{"compound": "cubic ZnS (F-43m) with I on 1.56% of the S sites (4.0×10²⁰ cm⁻³)", "system": "periodic array of neutral dopants, at the undoped r2SCAN lattice, no spin-orbit coupling", "method": "TASK on r2SCAN geometries", "remark": "not checked against measurements", "ΔEV on doping (host-core aligned) [eV]": -0.013, "spectral weight retained by the valence band edge [%]": 98, "percentage contribution of iodine to the valence band maximum (VBM) [%]": 0.7, "host-core-aligned shift of the conduction band minimum (CBM) with doping [eV]": -0.056, "band-unfolding weight of the CBM state [%]": 96, "I-projected weight of the conduction-band edge [%]": 0.3}